Calculated properties

| Compound | System | Theory | ⟨d(Al–Ge)⟩ (defect Al, 3 neighbors, 64-site cell, 1 k-point) [angstrom] |
|---|---|---|---|
| Ge | Al-As pair (Al_Ge–As_Ge), C_3v configuration in the 0 charge state, lattice constants fixed at measured values | DFT-PBEsol | 2.443 |